First-principles data

Within DFT-r2SCAN, Co₂CrNb in P3m1 is found to have an atomic volume of 13 Å3/atom. Within DFT-r2SCAN, Cl₂LiRb in Cmcm is found to have an atomic volume of 27 Å3/atom. Ag5Au3Te4 in I41 was studied in r²SCAN+rVV10, where its calculated E_gap equals 0.3 eV. MgZn2CoTe4 in I-42m was studied in DFT-r2SCAN, where its enthalpy of formation equals -0.5 eV/atom. Within r²SCAN+rVV10, AlGe₂NaSe₂ in R3m is found to have an atomic volume of 24 Å3/atom. Within DFT-r2SCAN, a (101)-oriented Al₆La₆O₃₅Sr₉Tc₄ surface in Immm is found to have an ionization potential of 4.8 eV. Mg₄O₅Sr in I4 was studied in r²SCAN+rVV10, where its magnetic moment per atom equals 0.0 Bohr magnetons per atom. a (110)-oriented InMg surface in I4₁/a was studied in DFT-r2SCAN, where its γ_surf equals 0.5 J/m². CoRuSiSr₆ in P2₁/m was studied in DFT-r2SCAN, where its largest atomic magnetic moment equals 1.80 μB, its J_s equals 0.00 T, its magnitude of the spin polarisation of the Fermi-level density of states equals 0.00 % and its E(lowest non-FM order) − E(FM) equals -38 meV per magnetic atom. Within r²SCAN+U+rVV10, Cl₆Fe₃LiO₂ in P3̄m1 is found to have a shear elastic modulus of 17 GPa and an E of 45 GPa. Cs2NaInBi2 in Ibam was studied in HSEsol, where its enthalpy of formation equals -0.5 eV/atom. PtSb₄Zr₂ in P2₁/m was studied in r²SCAN+rVV10, where its enthalpy of formation equals -0.7 eV/atom.